{"compound": "Br5 Cl1 Cs2 Pb1 Sn1", "space_group": "#38", "method": "PBEsol", "a-axis lattice constant [angstrom]": 5.841, "b lattice parameter [angstrom]": 11.65, "unit-cell edge length c [angstrom]": 11.37, "ρ_calc [g/cm³]": 4.409, "mean nearest-neighbour (NN) spacing [angstrom]": 3.064}
{"compound": "Al1 As3 Sr3", "space_group": "#64", "system": "-4.5% [100] uniaxial strain, lateral dimensions fixed", "method": "PET-OMAD-S (machine-learned potential)", "strain energy [meV/atom]": 16.64, "axial stress under uniaxial loading (tensile positive) [GPa]": -4.580}
{"compound": "Co7 Ge6 Hf4", "space_group": "#229", "system": "(110) biaxial strain, ε = +1.5%", "method": "PET-OMat-S (machine-learned potential)", "strain energy [meV/atom]": 6.763, "mean biaxial stress (tension positive) [GPa]": 4.956}
{"compound": "Al1 Ga1 In2 Se6", "space_group": "#8", "method": "r2SCAN", "E_f [eV/atom]": -0.70}
{"compound": "Hf1 Se2", "space_group": "#225", "method": "SevenNet-l3i5 (machine-learned potential)", "E_f [eV/atom]": -1.03}
{"compound": "N3 Sc2 Y1", "space_group": "#71", "method": "LDA", "lowest zone-center optical phonon frequency (negative if imaginary) [cm⁻¹]": 158.9}
{"compound": "Cd1 Sn2 Te3", "space_group": "#164", "method": "PBE", "remark": "doubtful", "density of states N(E) averaged over approximately EF ± 0.2 eV [states/eV per atom]": 0.091}
{"compound": "Co3 Ni1 Si8", "space_group": "#65", "system": "(001) biaxial strain, ε = -0.8%", "method": "PBEsol", "maximum first-shell bond length around nickel [angstrom]": 2.319, "out-of-plane strain normal to (001) [%]": 0.615}